PdZnAl4 (space group R-3m) was studied in r²SCAN, where its density of states within about 0.4 eV of the Fermi level equals 0.279 states/eV per atom. Within r²SCAN, a (010)-oriented monoclinic KO3Cl surface (space group P21/m, monoclinic) (11.2 Å slab) is found to have an ionization potential of 7.02 eV.